Within PBEsol, Y₆Cd₂AlGaS₁₄ (#143) is found to have an energy of mixing ΔE_mix (reference states: Y₃CdAlS₇ and Y₃CdGaS₇, both in space group P63) of -0.011 meV atom⁻¹.